Crystal  Space group  Case  Method  Remark  Result  lab value
Nb2SnWS4Se4  Pmm2  -  LDA (VWN)  -  N(E) within ~0.4 eV of E_F 0.464 states/eV per atom  -
BaSrSnTiO6  Pmm2  -  rigid-ion Morse (force field)  doubtful  G_VRH 90.86 GPa; Hill-averaged Young's modulus 229.1 GPa; ω_max(Γ) of the simulation cell 751.4 cm^-1; ν_VRH 0.261; polycrystalline longitudinal elastic wave velocity v_l 6.737 km/s; speed of sound (shear waves, polycrystal) 3.832 km/s  -
Ca4Bi2O  I4/mmm  (100) surface, 9.4 Å film  DFT-PBEsol  -  surface energy per unit area 0.86 J m-2  -
rock-salt lead(II) telluride  -  (001) facet, 12.9 Å thin film  hybrid DFT (HSE06)  -  theoretical minimum vertical band gap 1.498 eV  bulk PbTe (rocksalt, Fm-3m): smallest direct gap = 0.32 eV (300 K)